Calculated properties

Crystal & Space group & System & Theory & Remark & Result \\
\hline
molybdenum & No. 229 & (100) cleavage through a layer of interstitial H, 1 H per 2 primitive in-plane unit cells (planar density 5.03 × 10¹⁴ cm⁻²), electrically neutral cell, fracture plane between layers initially 1.58 Å apart & r2SCAN+rVV10 on r2SCAN geometries & not checked against measurements; r2SCAN probably overstates the clean faces' magnetism & change in the work of rigid separation from the pure host value, per hydrogen atom -1.54 eV; σ_max of the rigid traction–separation curve (estimated at the r²SCAN peak position) 38.5 GPa; relative change in cohesive strength vs. the pure crystal (estimated at the r2SCAN peak-stress separation) -13.7 % \\
molybdenum disilicide & No. 139 & (001) cleavage through a layer of interstitial H, C11b structure, 2.44 H per nm² or 1 per 4 primitive cells of the plane, charge-neutral cell, cleaved between atomic planes 1.33 Å apart, Si-terminated on both sides & PBEsol on rescaled r2SCAN geometries & not checked against measurements & change in the work of rigid separation from the pure host value, per hydrogen atom -0.45 eV; σ_max of the rigid traction–separation curve (estimated at the r²SCAN peak position) 35.4 GPa; relative change in cohesive strength vs. the pure crystal (estimated at the r2SCAN peak-stress separation) -1.2 % \\
carbon & No. 227 & (111) cleavage through a layer of interstitial H, 1 H per 2 primitive in-plane unit cells (planar density 9.12 × 10¹⁴ cm⁻²), electrically neutral cell, fracture plane between layers initially 1.54 Å apart & r2SCAN & not checked against measurements; the guests' form in the crystal is probably only metastable & change in the work of rigid separation from the pure host value, per hydrogen atom -4.98 eV; maximum traction under rigid separation 41.3 GPa; relative shift of the maximum traction from the pure-crystal value -61.3 % \\